Simulation summary

bare monoclinic ZrO2(-111), surface Zr atom (bonded to 6 O, and to F of the adsorbate; 1.6 Å below the adsorbate-free surface's top heavy atom; one of 3 alike) beside the adsorbed product of the step WF5* → WF4* + F* (earlier: WF6 dissociates at its bond to F), coverage 0.75 per nm² by PBEsol ΔSCF on r²SCAN+rVV10 geometries (remark: its lab check passed, but had no case like this; the product may have lower forms; less sure for a transition metal in a compound) => core-level Zr 3d5/2 binding-energy shift (relative to the substrate's own line) 0.28 eV
hydroxyl-covered monoclinic HfO2(-111) with OH densities of 2.3 nm⁻² (terminal) and 2.3 nm⁻² (bridging), Zr atom (in C7H12NOZr; bonded to O, N and 5 C, and to 2 O of the surface) of the adsorbed product of the step O-Zr(C5H5)(NMe2)2* + H2O → O-Zr(C5H5)(NMe2)(OH)* + HNMe2 (earlier: ZrCp(NMe2)3 binds at O-H and loses NMe2 as HNMe2), adsorbed at an areal density of 0.76/nm² by HSE06 ΔSCF on r²SCAN+rVV10 geometries (remark: not checked against measurements; the product may have lower forms; less sure for a transition metal in a compound) => core-level Zr 3d5/2 binding-energy shift (relative to Zr bonded to 3 N and 5 C in gaseous ZrCp(NMe2)3) 0.90 eV
non-crystalline Al2O3 carrying 7.2 OH per nm² of surface, Zr atom (in C12H33N4Zr; bonded to 4 N, and to O of the surface) of reacted Zr(NEtMe)4 (turned into C12H33N4Zr (with H from the slab, on O)), adsorbed at an areal density of 0.45/nm² by PBEsol ΔSCF on r²SCAN+rVV10 geometries (remark: not checked against measurements; one small patch, and a learned potential made the glass; the surface is metastable, as it has a lower form; other products may be lower; less sure for a transition metal in a compound) => core-level Zr 3d5/2 binding-energy shift (relative to Zr bonded to 4 N in gaseous Zr(NEtMe)4) 0.53 eV
adsorbate-free Al(111), Zr atom (bonded to 4 N, and to 2 Al of the surface) of intact adsorbed Zr(NMe2)4, adsorbed at an areal density of 0.91/nm² by RPBE ΔSCF on r²SCAN+rVV10 geometries (remark: not checked against measurements; less sure for a transition metal in a compound) => core-level Zr 3d5/2 binding-energy shift (relative to Zr bonded to 4 N in gaseous Zr(NMe2)4, after adding the adsorbate-free surface's work function) -0.76 eV
(001)-oriented anatase TiO2 after surface hydroxylation (4.7 × 10¹⁴ terminal OH groups/cm²), Zr atom (bonded to 4 Cl, and to 3 O of the surface) of intact adsorbed ZrCl4, adsorbed at an areal density of 0.78/nm² by r²SCAN ΔSCF on r²SCAN+rVV10 geometries (remark: not checked against measurements; the real surface's full reconstruction is left out; less sure for a transition metal in a compound) => core-level Zr 3d5/2 binding-energy shift (relative to Zr bonded to 4 Cl in gaseous ZrCl4) -1.49 eV, initial-state part of the Zr 3d5/2 shift (relative to Zr bonded to 4 Cl in gaseous ZrCl4) -0.06 eV, final-state (screening) part of the Zr 3d5/2 shift (relative to Zr bonded to 4 Cl in gaseous ZrCl4) -1.43 eV
hydroxylated (0001) surface of hexagonal La2O3 with 10.0 OH groups per nm², Zr atom (in C4H12N2Zr; bonded to 2 N, and to 3 O of the surface) of the adsorbed product of the step O-H* + O-Zr(NMe2)3* → (O)2Zr(NMe2)2* + HNMe2 (earlier: Zr(NMe2)4 binds at O-H and loses NMe2 as HNMe2), adsorbed at an areal density of 0.83/nm² by PBEsol ΔSCF on r²SCAN+rVV10 geometries (remark: not checked against measurements; one of several forms of this termination; the surface is metastable, as it has a lower form; the product may have lower forms; a little less sure, as it converged slowly; less sure for a transition metal in a compound) => core-level Zr 3d5/2 binding-energy shift (relative to Zr bonded to 4 N in gaseous Zr(NMe2)4) -1.50 eV
TiN(111), with a full layer of NH in the places of the next N, Zr atom (in Cl3Zr; bonded to 3 Cl, and to 3 N of the surface) of the adsorbed product of the step N-H* + ZrCl4 → N-ZrCl3* + HCl, coverage 1.08 per nm² by r²SCAN ΔSCF on r²SCAN+rVV10 geometries (remark: not checked against measurements; an idealized termination; the product may have lower forms; less sure for a transition metal in a compound) => core-level Zr 3d5/2 binding-energy shift (relative to Zr bonded to 4 Cl in gaseous ZrCl4, after adding the adsorbate-free surface's work function) -5.77 eV, initial-state part of the Zr 3d5/2 shift (relative to Zr bonded to 4 Cl in gaseous ZrCl4, after adding the adsorbate-free surface's work function) -3.14 eV, final-state (screening) part of the Zr 3d5/2 shift (relative to Zr bonded to 4 Cl in gaseous ZrCl4, after adding the adsorbate-free surface's work function) -2.63 eV